## triclinic Li₂AsPSe₄ (P1)
DFT-PBE results
CBM effective mass: 0.34 m₀

## orthorhombic SnGeSi₄ (Imm2)
DFT-PBE results
CBM effective mass: 0.29 m₀

## rhombohedral Zn₂Sc₃GaO₈ (R3̄m)
DFT-PBE results
CBM effective mass: 0.32 m₀

## trigonal Al₈AsP₇ (P3m1)
DFT-PBEsol results
CBM effective mass: 0.32 m₀

## orthorhombic Na₂ZnGeO₄ (C222₁)
DFT-PBEsol results
CBM effective mass: 0.36 m₀

## monoclinic In₄SnGeSi₂O₁₄ (Cm)
LAK results
CBM effective mass: 0.32 m₀

## Ba4S3O (Pm-3m)
DFT-PBEsol results
CBM effective mass: 0.44 m₀

## trigonal Sc₂InAlN₄ (P3m1)
DFT-PBE results
CBM effective mass: 0.26 m₀

## BaPbAlTaO6 (F-43m)
revPBE results
CBM effective mass: 0.45 m₀

## monoclinic InGaSSe (Cm)
vdW-DF2 results
CBM effective mass: 0.11 m₀

## orthorhombic Zn₂TeSe (Pmc2₁)
PW91 results
CBM effective mass: 0.09 m₀

## cubic Mg₈SiGe₃ (Pm3̄m)
DFT (LDA) results
remark: doubtful: the gap is so narrow that the bands may be inverted
CBM effective mass: 0.23 m₀

## monoclinic Li₂TaNbO₆ (C2)
DFT-PBE results
remark: doubtful
CBM effective mass: 4.06 m₀

## monoclinic PbGe₃STe₃ (Pm)
DFT-PBE results
CBM effective mass: 0.50 m₀

## triclinic YTaBr₇Cl (P1)
DFT (LDA) results
remark: doubtful
CBM effective mass: 1.64 m₀

## rhombohedral InGaSe₂ (R3m), two-dimensional (2D) nanosheet, 2 ML
PBE+D3(BJ) results
CBM effective mass: 0.14 m₀

## monoclinic As₄S₃Se₃ (Cm), two-dimensional (2D) nanosheet, 1L nanosheet
PBE+D3(BJ) results
CBM effective mass: 0.15 m₀

## rhombohedral NaLiTaNbS₆ (R3)
DFT-PBE results
CBM effective mass: 0.58 m₀

## orthorhombic HfZrTi₆O₁₆ (Pmmm)
DFT-PBEsol results
CBM effective mass: 0.98 m₀

## BiSbSeSTe (P2/m)
PBE+D3(BJ) results
CBM effective mass: 0.14 m₀

## monoclinic AlGaCl₆ (C2)
r2SCAN+rVV10 results
remark: doubtful
CBM effective mass: 2.28 m₀

## SnSiO4 (C2221)
DFT-PBEsol results
CBM effective mass: 0.58 m₀

## monoclinic Mg₂Zn₂SiGeS₈ (C2/m)
DFT-r2SCAN results
remark: doubtful: the gap is so narrow that the bands may be inverted
CBM effective mass: 0.43 m₀

## ScTaO4 (Pc)
DFT-PBE results
CBM effective mass: 1.32 m₀

## rhombohedral Li₃NbTe₃S (R3m)
DFT-PBE results
CBM effective mass: 1.30 m₀

## monoclinic Zr₂Se₃S₃ (Pm), two-dimensional (2D) nanosheet, 1L nanosheet
DFT (LDA) results
CBM effective mass: 0.38 m₀

## cubic GaB₃P₄ (P4̄3m)
DFT-r2SCAN results
CBM effective mass: 0.25 m₀

## AlNbO4 (Pbcn)
r2SCAN+rVV10 results
CBM effective mass: 1.03 m₀

## GaP3O9 (Cc)
DFT (LDA) results
CBM effective mass: 0.58 m₀

## trigonal ZnCd₃Cl₆Br₂ (P3m1)
PBE+D3(BJ) results
CBM effective mass: 0.34 m₀

## monoclinic MoWTe₄ (C2/m)
DFT (LDA) results
remark: doubtful
CBM effective mass: 0.55 m₀

## tetragonal SrCaPCl (P4/mmm)
DFT-r2SCAN results
CBM effective mass: 0.25 m₀